DFT results

α-cristobalite SiO2(101) with 4.9 single silanols per nm², then modified (OH replaced by Cl: 1.2 per nm²), recoil ejection of Si from the surface, Si bonded to 4 O atoms of the slab and 2.77 Å lower than the highest atom, initial velocity along the outward normal, 1.63 nm² supercell, T = 0 K by RPBE on r²SCAN geometries (remark: not checked against measurements) => frozen-atom removal energy (to take neutral Si far away with every atom frozen) 20.00 eV
slab of Si0.5Ge0.5(100)-(2×1) with each dimer atom capped by a single H and HCl subsequently added at an areal density of 4.9 nm⁻², recoil ejection of SiHCl2 from the surface, SiHCl2 recoiling as a unit along the outward normal, bound to the surface by 1 Si–Ge bond, its Si initially 2.42 Å below the uppermost atom, 1.22 nm² supercell at 0 K by PBEsol on r²SCAN geometries (remark: not checked against measurements) => frozen-atom removal energy (to take neutral SiHCl2 far away with every atom frozen) 2.57 eV
(-111) surface of monoclinic HfO2, originally clean, then F-substituted (O replaced by 2 F, 1.5 per nm²), recoil ejection of HfF from the surface, outward-normal kick to the whole HfF group incl. shared ligands, 6 Hf-O and 1 F-Hf bonds to the surface, Hf 1.93 Å below the highest atom, 1.31 nm² cell, 0 K by HSE06 on r²SCAN geometries (remark: not checked against measurements) => frozen-atom removal energy (to take neutral HfF far away with every atom frozen) 21.36 eV
molybdenum (110) (clean starting surface, added fluorine coverage 21.5 nm⁻²), recoil ejection of F from the surface, topmost F, bonded to 1 surface Mo atom, initial velocity along the outward normal, 0.84 nm² supercell, T = 0 K by PBEsol on r²SCAN geometries (remark: the same calculation in r2SCAN missed its lab check on differences between elements' cohesive energies) => frozen-atom removal energy (to take neutral F far away with every atom frozen) 5.92 eV
(100)-oriented Si (2×1 reconstruction, starting termination of one H per dimer atom, subsequent HCl uptake of 5.1 nm⁻²), recoil ejection of Cl from the surface, topmost Cl, bonded to 1 surface Si atom, initial velocity along the outward normal, 1.18 nm² supercell, T = 0 K by HSE06 on r²SCAN geometries (remark: the same calculation in r2SCAN missed its lab check on differences between elements' cohesive energies) => frozen-atom removal energy (to take neutral Cl far away with every atom frozen) 4.44 eV
reconstructed OH-terminated amorphous InGaZnO4 after substitution of OH by Br at an areal density of 6.9 nm⁻², recoil ejection of InBr from the surface, InBr kicked as a whole normal to and out of the surface, 3 In-O and 2 In-Br bonds to the surface, In lying 1.83 Å below the top atom, 1.16 nm² lateral cell, 0 K by RPBE on r²SCAN geometries (remark: not checked against measurements; a learned potential made the glass) => frozen-atom removal energy (to take neutral InBr far away with every atom frozen) 4.71 eV
initially bare TiN(100), then modified (added H: 1.4 per nm²), recoil ejection of TiH from the surface, kick along the outward normal to the group TiH as a whole, which has 5 Ti-N bonds to the surface and whose Ti lies 1.75 Å below the highest atom, 0.71 nm² cell at 0 K by RPBE on r²SCAN geometries (remark: not checked against measurements) => frozen-atom removal energy (to take neutral TiH far away with every atom frozen) 7.83 eV
GaN(0001), with H on three in four of the top Ga atoms, recoil ejection of N from the surface, kick along the outward normal to the N atom, which has 4 N-Ga bonds to the surface and lies 2.31 Å below the highest atom, 1.05 nm² cell at 0 K by HSE06 on r²SCAN geometries (remark: not checked against measurements) => frozen-atom removal energy (to take neutral N far away with every atom frozen) 8.37 eV
AlN(0001) with 0.75 ML NH2 and 0.25 ML NH3 on top Al sites, recoil ejection of Al(NH3) from the surface, Al(NH3) launched as a whole along the outward normal, its Al having 3 bonds to surface N and lying 2.54 Å below the outermost atom, 1.00 nm² surface cell, T = 0 K by r2SCAN (remark: not checked against measurements) => frozen-atom removal energy (to take neutral Al(NH3) far away with every atom frozen) 14.05 eV